Computed values

According to r2SCAN shifted to the HSE06 gap, Ti2CaO5 (Cmcm) has a n (E ∥ a, λ = 589 nm) of 2.17, a refractive index n along [010] at λ = 589 nm of 2.17 and a refractive index along the c axis at 589 nm of 2.11.

At the r2SCAN+rVV10 shifted to the HSE06 gap level, Ca3BaTe4 (P63/mmc) shows a n⊥c (λ = 589 nm) of 2.58 and a refractive index along the c axis at 589 nm of 2.66.